We ran r2SCAN + T-matrix and Boltzmann transport on K on Si's site in β-Si3N4 in P63/m (charge -3, K relaxed off the site, like an interstitial beside a vacancy, no free-carrier scattering, 1e20 defects/cm³, averaged over directions) (remark: this method missed its lab check on dopants that give free carriers; the defect's scattering is probably a little low; this method makes the pure crystal's conductivity far too high; rough, as a distortion around the defect is nearly unstable) and found that its added lattice thermal resistivity Δ(1/κ_L) at room temperature is 8.0 m K/kW.